Computed values

| crystal | symmetry | system | functional | result |
|---|---|---|---|---|
| Ni2In3Bi | Fmm2 | on the lattice of Ag2In3Bi | BEEF-vdW | N(E) within ~0.2 eV of EF 0.748 states/eV per atom |
| MgRh6Pt | No. 12 | - | r2SCAN meta-GGA | N(E) within ~0.2 eV of EF 1.118 states/eV per atom |
| Ta2Ru5Co | No. 123 | -3% biaxial strain in the (100) plane | r2SCAN meta-GGA | N(E) within ~0.2 eV of EF 1.027 states/eV per atom; strain energy 29.71 meV per atom; direction-averaged in-plane stress σip (positive for tension) -11.36 GPa |
| NbVRu4Zn2 | P4/mmm | +1% uniaxial strain along [110] | DFT (PBEsol) | N(E) within ~0.2 eV of EF 0.637 states/eV per atom; strain energy 1.228 meV per atom; uniaxial normal stress (compression negative) 3.062 GPa |
| Mg4Sb2N | I4/mmm | - | DFT (PBEsol) | N(E) within ~0.2 eV of EF 0.400 states/eV per atom; Hill shear modulus 19.21 GPa; E_VRH 52.56 GPa; elastic tensor component C11 97.86 GPa; elastic tensor component C12 56.66 GPa; elastic tensor component C13 42.14 GPa |
| FeTi2S4 | C2/m | at 2 GPa | DFT (PBEsol) | N(E) within ~0.2 eV of EF 0.541 states/eV per atom |
| PtPdSb4 | No. 123 | - | r2SCAN meta-GGA | N(E) within ~0.2 eV of EF 0.286 states/eV per atom |
| Sc3NiGa3Ge2 | No. 189 | - | r2SCAN+rVV10 | N(E) within ~0.2 eV of EF 0.489 states/eV per atom |
| WMnFeZn | No. 216 | on the lattice of WMnFeAl | r2SCAN meta-GGA | N(E) within ~0.2 eV of EF 0.596 states/eV per atom; mean magnitude of the group velocity on the Fermi surface 2.577 10⁵ m/s; spin polarisation in the vicinity of the Fermi level -10.94 %; max. atomic spin moment ms 3.095 Bohr magnetons |
| ScAgNiGa | No. 187 | - | HSEsol | N(E) within ~0.2 eV of EF 0.362 states/eV per atom |
| Sc2Hf2CoIrCu2 | No. 115 | +4.5% biaxial strain in the (100) plane | optPBE-vdW | N(E) within ~0.2 eV of EF 0.788 states/eV per atom |
| Ta5W3 | R32 | - | vdW-DF-C09 | N(E) within ~0.2 eV of EF 1.074 states/eV per atom |